When a shorted capacitor of tetragonal (P4mm) PbTiO3 (001) between Co-ended CoAl(001) electrodes (17 cation planes thick, ending in TiO2, CsCl-type CoAl strained to fit the film, abrupt single-domain model, planes counted from the interface that the polarization points away from) is calculated with r2SCAN+rVV10 (remark: not checked against measurements), the density of states at the Fermi level in cation plane 13 is 0.054 per eV per cation, the density of states at the Fermi level in cation plane 14 is 0.0025 per eV per cation, the density of states at the Fermi level in cation plane 15 is 0.29 per eV per cation, the density of states at the Fermi level in cation plane 16 is 0.0068 per eV per cation and the density of states at the Fermi level in cation plane 17 is 0.20 per eV per cation.

When tetragonal (P4mm) PbTiO3(001) sandwiched between short-circuited Pt(001) electrodes (17 cation planes thick, ending in PbO, fcc Pt strained to fit the film, abrupt single-domain model, with Sr in place of all the outermost cations at its top interface, polarized toward the top interface, planes counted from the interface that the polarization points away from) is calculated with r2SCAN+rVV10 (remark: not checked against measurements), the density of states at the Fermi level in cation plane 13 is 0.00030 per eV per cation, the density of states at the Fermi level in cation plane 14 is 0.042 per eV per cation, the density of states at the Fermi level in cation plane 15 is 0.00057 per eV per cation, the density of states at the Fermi level in cation plane 16 is 0.034 per eV per cation and the density of states at the Fermi level in cation plane 17 is 0.035 per eV per cation.